Calculated properties

We ran DFT-r2SCAN on a neutral missing Ga atom (v_{Ga}) (site 6 of 6) in As₂Ga₆PSb₃ (space group No. 1) (24-atom cell) and found that its computed E_LUMO − E_HOMO is 0.000 eV.
When Pb₄SSe₃SnTe (space group No. 6) is calculated with DFT-HSE06 (remark: doubtful: it includes the strain energy of another functional's geometry), the ΔH_mix relative to Pb₄SnSe₃Te₂ (R3m) and Pb₄SnSe₃S₂ (R3m) is 17.92 meV per atom.
When PRuS (100) (space group No. 14) (5.3 Å film) is calculated with rev-vdW-DF2, the EA is 5.13 eV.
We ran DFT-PBEsol on a neutral missing Zn atom (v_{Zn}) in F₆SrZn₂ (space group No. 162) (27-atom cell, from the pure elements) and found that its E_form is 7.86 eV.